Computed values

## amorphous In-Ga-Zn oxide (In:Ga:Zn = 1:4:1), Ga atom (bonded to 5 O; to 4 O without the defect; 3.98 Å from the defect) at interstitial H (charge -1; as H on metal; nearest metals Ga at 1.6 Å, Ga at 2.5 Å, In at 2.7 Å, Ga at 2.9 Å and Ga at 3.4 Å)
DFT (r2SCAN) results
remark: such values missed their lab check; a learned potential made the glass; usually not the lowest form at this charge
quadrupole coupling C_Q of ⁷¹Ga: -19.8 MHz
field-gradient asymmetry η: 0.48

## a-In-Ga-O (cation ratio In:Ga = 1:1), In atom (neighbours O at 2.05, 2.06, 2.08 and 2.09 Å; nearest metal In at 3.29 Å; 2.22 Å from the defect) at an O vacancy (charge +2; the missing O was bonded to 3 In and 1 Ga; nearest metals In at 2.2 Å, Ga at 2.3 Å, In at 2.5 Å, In at 2.6 Å and Ga at 3.8 Å)
LAK on r²SCAN geometries results
remark: such values missed their lab check, which had only other elements; a learned potential made the glass
quadrupole coupling C_Q of ¹¹⁵In: 216 MHz
field-gradient asymmetry η: 0.80

## amorphous InGaZnO4 of low density (5.53 g/cm³), O atom (bonded to 1 Ga and 2 Zn; 2.73 Å from the defect) at an O vacancy holding two H (charge 0; as two H on metals; the missing O was bonded to 1 Ga and 2 Zn; nearest metals Zn at 1.7 Å, Ga at 2.2 Å, Zn at 2.6 Å, Zn at 3.3 Å and Ga at 3.7 Å)
LAK on r²SCAN geometries results
remark: such values missed their lab check; a learned potential made the glass; includes a lasting rearrangement of the glass
quadrupole coupling C_Q of ¹⁷O: 4.26 MHz

## zinc-blende GeSi [F-43m], Au on Si's site
DD-RSH-CAM results
zero phonon line (hole capture at charge -1): 0.61 eV

## amorphous In-Zn oxide (In:Zn = 1:5), O atom (bonded to 1 In and 3 Zn; 2.47 Å from the defect) at interstitial H (charge +1; as a hydroxyl; nearest metals Zn at 2.4 Å, Zn at 2.4 Å, Zn at 2.6 Å, Zn at 2.7 Å and Zn at 2.7 Å)
HSE06 on r²SCAN geometries results
remark: such values missed their lab check; a learned potential made the glass
quadrupole coupling C_Q of ¹⁷O: 3.09 MHz

## adsorbed CH3CHO on Co/Si-terminated CoSi2(110)
RPBE//rev-vdW-DF2 results
remark: the same calculation in rev-vdW-DF2 missed its lab check on binding energies
harmonic free energy of adsorption at 10 Pa (200 °C): 0.46 eV
harmonic free energy of adsorption at 10 Pa (300 °C): 0.73 eV
harmonic free energy of adsorption at 10 Pa (400 °C): 1.01 eV

## gaseous Ru(NH2)⁺, quintet, cation of: amidoruthenium
ωB97X-D3(BJ) results
Hirshfeld charge on the Ru atom: 0.90 e
Hirshfeld charge on the amido ligand: 0.10 e
Hirshfeld spin population on the Ru atom: 3.40
Hirshfeld spin population on the amido ligand: 0.60

## Mo [#229], crystal surface cut parallel to the (3 3 -2) plane, unreconstructed (110) vicinal
RPBE on rescaled PBEsol geometries results
remark: not checked against measurements
work function: 3.81 eV

## hydroxylated α-cristobalite SiO2(101) (single silanols, 4.9 OH/nm²), C atom (bonded to H, 2 C and La; one of 12 alike) of intact adsorbed La(iPrCp)3, surface concentration Γ = 0.61 nm⁻²
r²SCAN+rVV10 results
bond length C-H: 1.08 Å
shortest bond length C-C: 1.41 Å
longest bond length C-C: 1.42 Å
bond length C-La: 2.87 Å
height above the adsorbate-free surface's top heavy atom: 2.5 Å

## Al2O3 [#167], corundum prototype, stretched to equal strain along both in-plane axes of (0001), perpendicular strain optimized
DFT (r2SCAN) results
strain energy (at 0.8% biaxial strain): 2.0 meV/atom
strain energy (at 2% biaxial strain): 12.4 meV/atom
strain energy (at 4% biaxial strain): 47.9 meV/atom
strain energy (at 6% biaxial strain): 103.7 meV/atom
strain energy (at 8% biaxial strain): 177.5 meV/atom
strain energy (at 10% biaxial strain): 266.8 meV/atom

## NO on the Si-terminated IrSi(011) surface (axes b < a < c)
optB88-vdW//rev-vdW-DF2 results
remark: the same calculation in rev-vdW-DF2 missed its lab check
adsorption energy (negative if bound): -1.61 eV
formation energy (against NH3(g), H2O(g) and H2(g)): 2.49 eV

## gas-phase electron-impact dissociative ionization NiO + e⁻ → Ni⁺ + O + 2e⁻
B2GP-PLYP-D3(BJ)//ωB97X-D3(BJ) results
remark: not checked against measurements; the double hybrid and the other functionals disagree; spin-contaminated
thermochemical threshold energy at 0 K: 10.32 eV

## Er-substituted polar orthorhombic HfO2 with Er on 6.25% of cation sites and 1.56% of the O sites vacant to compensate it, (001) thin film under +2% biaxial strain, one quasirandom Hf30Er2O63 supercell
DFT-LDA results
remark: not checked against measurements
lattice constant a: 5.297 Å
lattice constant b: 5.091 Å
lattice constant c: 4.959 Å

## Li2ZnSi [#194], r2SCAN lattice parameters and atomic positions
hybrid DFT (HSE06) results
product ρλ of resistivity and mean free path (constant mean free path, along a): 36.3 ×10⁻¹⁶ Ω m²
product ρλ of resistivity and mean free path (constant mean free path, along c): 152 ×10⁻¹⁶ Ω m²
product ρλ of resistivity and mean free path (constant mean free path, from the conductivity's mean over directions): 48.6 ×10⁻¹⁶ Ω m²

## Al self-adatom on Al(110)
r²SCAN+rVV10 results
distance to the nearest Al atom (at the easiest hop's saddle): 2.55 Å
height above the clean surface's outermost atom (at the easiest hop's saddle): 1.45 Å
magnitude of its Hirshfeld spin moment (at the easiest hop's saddle): 0.00 μB

## O2 molecule at an interstitial site in amorphous InGaZnO with an In:Ga:Zn ratio of 3:2:1, E_F = E_CBM, with respect to O2(g), site bordering a void, geometry at charge 0: spin-triplet O2, both O atoms without metal bonds
HISS results
remark: a learned potential made the glass; not checked against measurements, and a related check on crystals missed; without dispersion; one site in one model
formation energy (charge 0): 0.37 eV
formation energy (charge -1): 0.15 eV